Calculated properties

Compound & Symmetry & Case & Theory & Result \\
\hline
InWO3 & Pm-3m & +1.5% uniaxial strain along [001] & PET-OMat-S (machine-learned potential) & strain energy 2.115 meV per atom; uniaxial stress (tension positive) 3.150 GPa \\
TaW$_{2}$MoSe$_{8}$ & Pmm2, No. 25 & ε$_{biax}$ = +2% in the (010) plane & PBE+D3(BJ) & strain energy 10.55 meV per atom; mean in-plane normal stress in the tension-positive convention 4.144 GPa \\